First-principles data

Formula; Case; Functional; Alloy formation energy referenced to the corresponding Sn5S7Se3 and Ge5S7Se3 sheets [meV/atom]
ordered Sn0.4Ge0.6S1.4Se0.6; 2D form; PET-OMat-S (machine-learned potential); 16.94